Calculated properties

SrW2O6 (C2/m), -1.5% biaxial strain in the (001) plane; PBEsol (remark: without LO-TO splitting); highest Γ-point phonon frequency: 770 cm-1